formula; case; method; remark; smallest Rh-Rh separation within the cluster [angstrom]; shortest bond length to surface Si [angstrom]; Hirshfeld net spin population N↑ − N↓ of the cluster [Bohr magnetons]; binding energy of the cluster to the surface, relative to the free cluster in the same frozen geometry (positive if bound) [eV]
Rh_3 on Si(111):CH3, one CH3 per outermost Si atom; most stable flat-lying geometry; r2SCAN+rVV10; "may include a change of the surface itself; an atom lies within the surface; the lowest form lies wholly beneath the top layer; the flat form may be barely stable, or a saddle; the flat form isn't level"; 2.75; 2.32; 0.0; 12.49